Simulation summary

amorphous gallium zinc oxide with an atomic Ga:Zn ratio of 1:1, O atom (bonded to 1 Ga and 3 Zn; 3.20 Å from the defect) at an O vacancy holding one H (charge -1; as H on metal; the missing O was bonded to 2 Ga and 1 Zn; nearest metals Ga at 1.9 Å, Zn at 2.1 Å, Ga at 2.6 Å, Zn at 3.0 Å and Zn at 3.1 Å)
functional: r2SCAN meta-GGA
remark: not checked against measurements; a learned potential made the glass; metals trap two of the electrons; without the cell's charged background, about 0.2 eV higher per unit of positive charge; with the core hole its sign may differ
O 1s BE shift (initial state only) vs. mean O BE of the defect-free film: 0.01 eV
O 1s binding energy shift without final-state effects, relative to the same atom in the absence of the defect: 0.30 eV

a single Sn adatom at an A step (with a square microfacet) of Rh(111)
functional: transition-state theory on r²SCAN+rVV10 with PBEsol's prefactor
remark: this method missed its lab check on barriers; the slab's magnetism may be an artefact
terrace hopping rate per path at 25 °C: 9.8e+09 s⁻¹
terrace hopping rate per path at 100 °C: 2.7e+10 s⁻¹